Within B3LYP-D4/C-PCM, Int-2 in the acidic hydrolytic breaking of the silicon–nitrogen bond of Si(NH2)2(OH)–NHSiH3 (cluster model for silicon nitride) with aqueous H3O⁺ (6 further explicit waters, etchant at 1 mol/L, associative path; at this point: adduct) is found to have a Si-N distance (bond to the leaving group) of 1.737 Å.
the third intermediate in the aqueous cleavage of the Si-N bond of Si(NHSiH3)(NH2)2-NHSiH3 (a cluster model of silicon nitride) by OH⁻ with N(CH3)4⁺ (3 further explicit waters, etchant at 1 mol/L, its parts already together, associative path; at this point: adduct) was studied in B3LYP-D4/C-PCM, where its Si-N distance (bond to the leaving group) equals 2.196 Å, its Si-O distance (new bond) equals 1.736 Å and its angle between the new bond and the bond to the leaving group equals 176 degrees.
the fifth transition state in the aqueous cleavage of the Si-N bond of Si(NH2)2(OH)-N(SiH3)2 (a cluster model of silicon nitride) by HF2⁻ with NH4⁺ (3 further explicit waters, etchant at 1 mol/L, its parts already together, associative path; at this point: H transfer) was studied in B3LYP-D4/C-PCM, where its Si-N distance (bond to the leaving group) equals 1.946 Å and its magnitude of the imaginary frequency equals 1176 cm-1.
Within B3LYP-D4/C-PCM, the first transition state in the aqueous cleavage of the Si-N bond of Si(NHSiH3)(NH2)2-NHSiH3 (a cluster model of silicon nitride) by HO2⁻ (keeping its O-O bond) (3 further explicit waters, etchant at 1 mol/L, associative path; at this point: Si-O forms) is found to have a Si-N distance (bond to the leaving group) of 1.728 Å, a magnitude of the imaginary frequency of 119 cm-1, a Si-O distance (forming bond) of 2.423 Å and an angle between the forming bond and the bond to the leaving group of 78 degrees.
TS4 of Si-N bond breaking in Si(NH2)2(OH)-NHSiH3 (SiN_x cluster model) by H3PO4 in water (6 further explicit waters, etchant at 1 mol/L, associative path; at this point: H transfer) was studied in B3LYP-D4/C-PCM, where its Si-N distance (bond to the leaving group) equals 1.811 Å and its magnitude of the imaginary frequency equals 774 cm-1.
the third intermediate in the aqueous cleavage of the Si-N bond of SiCl(OH)2-NHSiH3 (a cluster model of nitride with leftover Cl) by HF with H3PO4 (3 further explicit waters, etchant at 1 mol/L, its parts already together, associative path; at this point: adduct) was studied in B3LYP-D4/C-PCM, where its Si-N distance (bond to the leaving group) equals 1.971 Å, its Si-F distance (new bond) equals 1.690 Å and its angle between the new bond and the bond to the leaving group equals 86 degrees.
Within B3LYP-D4/C-PCM, the third transition state of NH3-aided water attack on the silicon nitride model cluster Si(NH2)2F-N(SiH3)2 in aqueous solution (Si–N cleavage pathway) (3 further explicit waters, etchant at 1 mol/L, associative path; at this point: H transfer) is found to have a Si-N distance (bond to the leaving group) of 1.769 Å and a magnitude of the imaginary frequency of 1087 cm-1.
the fifth transition state in the aqueous cleavage of the Si-N bond of Si(NH2)F2-NHSiH3 (a cluster model of silicon nitride) by water (helped by NH3) (3 further explicit waters, etchant at 1 mol/L, associative path; at this point: H transfer) was studied in B3LYP-D4/C-PCM, where its Si-N distance (bond to the leaving group) equals 1.882 Å and its magnitude of the imaginary frequency equals 1040 cm-1.
the third transition state in the aqueous cleavage of the Si-N bond of Si(OH)3-NHSiH3 (a cluster model of silicon nitride) by HF2⁻ (4 further explicit waters, etchant at 1 mol/L, associative path; at this point: Si-N breaks) was studied in B3LYP-D4/C-PCM, where its Si-N distance (bond to the leaving group) equals 2.416 Å and its magnitude of the imaginary frequency equals 146 cm-1.
the fourth intermediate in the aqueous cleavage of the Si-N bond of Si(OSiH3)2(NH2)-NHSiH3 (a cluster model of silicon oxynitride) by HF with H3PO4 (3 further explicit waters, etchant at 1 mol/L, its parts already together, associative path; at this point: adduct) was studied in B3LYP-D4/C-PCM, where its Si-N distance (bond to the leaving group) equals 1.942 Å, its Si-F distance (new bond) equals 1.634 Å and its angle between the new bond and the bond to the leaving group equals 89 degrees.
the third intermediate in the aqueous cleavage of the Si-N bond of Si(NH2)F2-NHSiH3 (a cluster model of silicon nitride) by HO2⁻ (keeping its O-O bond) (3 further explicit waters, etchant at 1 mol/L, associative path; at this point: adduct) was studied in B3LYP-D4/C-PCM, where its Si-N distance (bond to the leaving group) equals 1.823 Å.
Within B3LYP-D4/C-PCM, transition state 2 of the Si(NH2)3-NH2 + OH⁻ reaction in water (Si-N cleavage, silicon nitride cluster model) (6 further explicit waters, etchant at 1 mol/L, associative path; at this point: H transfer) is found to have a Si-N distance (bond to the leaving group) of 1.772 Å and a magnitude of the imaginary frequency of 945 cm-1.
the first transition state in the aqueous cleavage of the Si-N bond of SiF2-NH in the ring SiF2NH(SiH2NH) (a cluster model of silicon nitride) by water (3 further explicit waters, in pure water, associative path; at this point: Si-O forms) was studied in B3LYP-D4/C-PCM, where its Si-N distance (bond to the leaving group) equals 1.730 Å, its magnitude of the imaginary frequency equals 77 cm-1, its Si-O distance (forming bond) equals 2.416 Å and its angle between the forming bond and the bond to the leaving group equals 168 degrees.
transition state 2 for Si-N bond breaking by H2O in the silicon nitride model cluster Si(OH)3-NHSiH3 in water (6 further explicit waters, in pure water, associative path; at this point: Si-N breaks) was studied in B3LYP-D4/C-PCM, where its Si-N distance (bond to the leaving group) equals 2.431 Å and its magnitude of the imaginary frequency equals 187 cm-1.
Within B3LYP-D4/C-PCM, transition state 2 of the Si(NHSiH3)F2-NHSiH3 + H2PO4⁻ reaction in water (Si-N cleavage, silicon nitride cluster model) (3 further explicit waters, etchant at 1 mol/L, associative path; at this point: 2 H transfers) is found to have a Si-N distance (bond to the leaving group) of 1.805 Å and a magnitude of the imaginary frequency of 919 cm-1.
the fifth transition state in the aqueous cleavage of the Si-N bond of Si(NH2)F2-N(SiH3)2 (a cluster model of silicon nitride) by H2PO4⁻ (3 further explicit waters, etchant at 1 mol/L, associative path; at this point: H transfer) was studied in B3LYP-D4/C-PCM, where its Si-N distance (bond to the leaving group) equals 1.925 Å and its magnitude of the imaginary frequency equals 999 cm-1.
the reactant complex of the gas-phase addition WOF4 + SiH3N(CH3)2 → W(N(CH3)2)(SiH3O)F4 (spin multiplicity 1) was studied in ωB97X-D3(BJ), where its Si-N distance (bond that the reaction breaks) equals 1.81 Å, its Si-N Mayer bond order (bond that the reaction breaks) equals 0.86, its W-N distance (bond that the reaction forms) equals 2.27 Å, its W-N Mayer bond order (bond that the reaction forms) equals 0.48, its Si-O distance (bond that the reaction forms) equals 2.72 Å and its Si-O Mayer bond order (bond that the reaction forms) equals 0.07.
Within B3LYP-D4/C-PCM, TS1 for cleavage of the Si–N bond of Si(OH)3–NHSiH3 (silicon nitride cluster model) by aqueous H3PO4 (4 further explicit waters, etchant at 1 mol/L, associative path; at this point: Si-O forms) is found to have a Si-N distance (bond to the leaving group) of 1.860 Å, a magnitude of the imaginary frequency of 92 cm-1, a Si-O distance (forming bond) of 2.441 Å and an angle between the forming bond and the bond to the leaving group of 176 degrees.
Within B3LYP-D4/C-PCM, the third transition state in the aqueous cleavage of the Si-N bond of Si(OH)-NH at a corner of the cage Si4(NH)6, whose other corners bear H (a cluster model of silicon nitride) by H3PO4 (3 further explicit waters, etchant at 1 mol/L, associative path; at this point: Si-N breaks) is found to have a Si-N distance (bond to the leaving group) of 2.438 Å and a magnitude of the imaginary frequency of 109 cm-1.
the third transition state in the aqueous cleavage of the Si-N bond of SiF2-NH in the ring SiF2NH(SiH2NH)3 (a cluster model of silicon nitride) by acid hydrolysis with H3O⁺ (3 further explicit waters, etchant at 1 mol/L, associative path; at this point: Si-N breaks) was studied in B3LYP-D4/C-PCM, where its Si-N distance (bond to the leaving group) equals 2.473 Å and its magnitude of the imaginary frequency equals 140 cm-1.
the reactant complex of the gas-phase ligand exchange Ta((CH3)3CN)(N(CH3)2)3 + SiH2Cl2 → TaH((CH3)3CN)(N(CH3)2)2 + SiHCl2N(CH3)2 (singlet) was studied in ωB97X-D3(BJ), where its Si-N distance (bond that the reaction forms) equals 1.97 Å and its Si-N Mayer bond order (bond that the reaction forms) equals 0.66.
INT3 of H2F3⁻ attack on the Si-N bond of the Si₃N₄ cluster model Si(NH2)(OH)2-N(SiH3)2 in aqueous solution (3 further explicit waters, etchant at 1 mol/L, associative path; at this point: adduct) was studied in B3LYP-D4/C-PCM, where its Si-N distance (bond to the leaving group) equals 2.013 Å.
the third transition state in the aqueous cleavage of the Si-N bond of SiF3-N(SiH3)2 (a cluster model of silicon nitride) by HF (1 further explicit water, etchant at 1 mol/L, associative path; at this point: Si-O forms) was studied in B3LYP-D4/C-PCM, where its Si-N distance (bond to the leaving group) equals 1.958 Å, its magnitude of the imaginary frequency equals 87 cm-1, its Si-O distance (forming bond) equals 2.922 Å and its angle between the forming bond and the bond to the leaving group equals 69 degrees.
Within B3LYP-D4/C-PCM, the fifth transition state in the aqueous cleavage of the Si-N bond of SiF3-N(SiH3)2 (a cluster model of silicon nitride) by HF (6 further explicit waters, etchant at 1 mol/L, associative path; at this point: Si-N breaks) is found to have a Si-N distance (bond to the leaving group) of 2.922 Å and a magnitude of the imaginary frequency of 63 cm-1.
the first intermediate of Si-N bond cleavage by OH⁻ in the silicon nitride cluster model SiF3-NHSi(NH2)3 in aqueous solution (3 further explicit waters, etchant at 1 mol/L, associative path; at this point: adduct) was studied in B3LYP-D4/C-PCM, where its Si-N distance (bond to the leaving group) equals 1.725 Å, its Si-O distance (new bond) equals 1.685 Å and its angle between the new bond and the bond to the leaving group equals 123 degrees.
the third intermediate in the aqueous cleavage of the Si-N bond of Si(NH2)3-NH2 (a cluster model of silicon nitride) by HF2⁻ with NH4⁺ (3 further explicit waters, etchant at 1 mol/L, its parts already together, associative path; at this point: adduct) was studied in B3LYP-D4/C-PCM, where its Si-N distance (bond to the leaving group) equals 1.973 Å, its Si-F distance (new bond) equals 1.705 Å and its angle between the new bond and the bond to the leaving group equals 175 degrees.
Within B3LYP-D4/C-PCM, the first transition state in the aqueous cleavage of the Si-N bond of Si(NH2)(OH)2-NH2 (a cluster model of silicon nitride) by OH⁻ with N(CH3)4⁺ (3 further explicit waters, etchant at 1 mol/L, its parts already together, associative path; at this point: Si-O forms and H transfer) is found to have a Si-N distance (bond to the leaving group) of 1.714 Å, a magnitude of the imaginary frequency of 135 cm-1, a Si-O distance (forming bond) of 2.538 Å and an angle between the forming bond and the bond to the leaving group of 79 degrees.
the fourth intermediate in the aqueous cleavage of the Si-N bond of SiF3-NHSi(CH3)3 (a cluster model of SiCN) by water (helped by H3PO4) (3 further explicit waters, etchant at 1 mol/L, associative path; at this point: adduct) was studied in B3LYP-D4/C-PCM, where its Si-N distance (bond to the leaving group) equals 1.831 Å, its Si-O distance (new bond) equals 1.653 Å and its angle between the new bond and the bond to the leaving group equals 119 degrees.
the third saddle point on the aqueous path for Si-N bond breaking in SiF3-N(CH3)2 (cluster model for SiCN) by HF and H3O⁺ (3 further explicit waters, etchant at 1 mol/L, its parts already together, associative path; at this point: Si-N breaks and H transfer) was studied in B3LYP-D4/C-PCM, where its Si-N distance (bond to the leaving group) equals 2.702 Å and its magnitude of the imaginary frequency equals 156 cm-1.
Within B3LYP-D4/C-PCM, the third transition state of HF attack on the silicon nitride model cluster Si(NHSiH3)F2-NHSiH3 in aqueous solution (Si–N cleavage pathway) (3 further explicit waters, etchant at 1 mol/L, associative path; at this point: Si-O forms) is found to have a Si-N distance (bond to the leaving group) of 1.921 Å, a magnitude of the imaginary frequency of 80 cm-1, a Si-O distance (forming bond) of 2.773 Å and an angle between the forming bond and the bond to the leaving group of 70 degrees.
the product complex of the gas-phase ligand exchange Cu(iPr-amd) + SiH(CH3)3 → CuH + Si(CH3)3(N(C(CH3)(NCH(CH3)2))(CH(CH3)2)) (singlet; iPr-amd: N,N'-diisopropylacetamidinate) was studied in ωB97X-D3(BJ), where its Si-N distance (bond that the reaction forms) equals 1.78 Å and its Si-N Mayer bond order (bond that the reaction forms) equals 0.92.
Within B3LYP-D4/C-PCM, INT2 for Si–N bond cleavage in SiF3-NHSi(CH3)3 (SiCN cluster model) by aqueous HF2⁻ (3 further explicit waters, etchant at 1 mol/L, associative path; at this point: adduct) is found to have a Si-N distance (bond to the leaving group) of 1.809 Å.